DFT results

With r2SCAN meta-GGA, we obtain for a pair made of a nitrogen self-interstitial and gallium-site aluminum in wurtzite gallium nitride in #186 (charge 0, C1 symmetry, local vibrational mode: the 4th highest of 6, in a phonon gap) a modal KE fraction (N neighbor, 1.37 Å from defect N) of 0.40, a mode kinetic energy fraction on the defect Al of 0.16, a fractional contribution to the mode kinetic energy from a Ga neighbour 1.86 Å away from the N of the defect of 0.10, a mode kinetic energy fraction on the larger contributor of 2 nearby Ga atoms of 0.09 and a fractional contribution of a nearby gallium atom to the kinetic energy of the mode (lesser of 2 such contributions) of 0.08. Calculations on Si on Y's site next to Zr on Y's site in cubic Y2O3 in Ia-3 (charge 0, C1 symmetry, local vibrational mode: the 3rd highest of 3) with r2SCAN meta-GGA yield a mode kinetic energy fraction on O at 1.71 Å from the defect's Si of 0.40, a fractional contribution to the mode's kinetic energy from the larger contributor of 2 oxygen atoms 1.70 Å from the defect's silicon of 0.23, a mode kinetic energy fraction on the defect Si of 0.21, a fraction of the mode's kinetic energy on an O atom 1.70 Å from the defect's Si (smaller fraction of 2 such atoms) of 0.06 and an angle of the mode eigenvector to a ⟨110⟩ axis at the defect's silicon atom of 20 deg. With r2SCAN meta-GGA, we obtain for a pair made of a nitrogen interstitial defect and silicon-site arsenic in 4H-silicon carbide (4H polytype, charge +1, C1 symmetry, local vibrational mode: the highest of 4, mainly a stretch of C-N) a fractional contribution to the mode kinetic energy from a C neighbour 1.35 Å away from the N of the defect of 0.53, a mode kinetic energy fraction on the defect N of 0.46 and an angle between the c axis and the displacement of the defect N atom of 56 deg.